1. a Ga dangling bond (backed by three N) with added H near the interface of Al2SiO5 on GaN(0001), 0.8 Å into the GaN from interface 1, the Ga face, (0001), of GaN against Al2SiO5: HSE06 (remark: one site in one model; a lower structure may be missing; a form with H as a separate proton is probably lower; not checked against measurements) H binding energy (positive if bound) relative to interstitial H 5.1 Å into GaN, Fermi level at the GaN VBM -2.71 eV
2. near-interface V_Ga-H defect in an Al₂O₃/GaN(0001) stack, depth 3.4 Å in the GaN, Ga-polar (0001) face against Al₂O₃, interface 1: HSE06 (remark: one site in one model; not checked against measurements) dissociation energy to interstitial H 5.1 Å inside the GaN, Fermi level at the bottom of the GaN conduction band 2.93 eV